Simulation summary

Bi₂FeBa₃O₉ (P3̄m1)
functional: PET-OMat-S (machine-learned potential)
V/N: 15.5 Å³/atom

YAu2Ge2 (I4/mmm)
functional: OFR2
density of electronic states g(E) within roughly 0.2 eV on either side of the Fermi level: 0.250 states/eV per atom

Mo₂VNb₅ (C2), -3% uniaxial strain along [100]
functional: r²SCAN
remark: without LO-TO splitting
highest-frequency Γ mode without LO–TO splitting: 251 cm⁻¹

SnRhTiLi (F4̄3m)
functional: GGA-PBEsol
lowest optical-branch frequency at the BZ center (negative for an imaginary mode): 189.6 cm⁻¹
⟨ε_∞⟩: 20.87
direction-averaged lattice contribution to the thermal conductivity at room temperature: 13.31 W/m-K
average κ_L at room temperature (isotopically pure): 13.90 W/m-K
direction-averaged n(0): 4.569
refractive index difference n_e − n_o: 0.000

NbAlBa₂O₆ (Fm3̄m)
functional: HSE
polycrystalline Poisson's ratio ν (Hill average): 0.253
longitudinal acoustic velocity (polycrystalline average): 6.966 km/s
polycrystalline transverse sound velocity: 4.004 km/s
Debye temperature from elastic constants: 569.6 K

PtPdF₆ (R3̄), -1% uniaxial strain along [0001]
functional: r²SCAN
remark: doubtful
minimum first-shell coordination distance d_min of F: 1.970 Å

Lu₂Sr₃O₅Te (P4/mmm)
functional: GGA-PBEsol
remark: doubtful
directionally averaged hole effective mass (harmonic mean): 0.678 mₑ

HfBaAs₂O₈ (P3̄)
functional: r²SCAN
V/N: 15.5 Å³/atom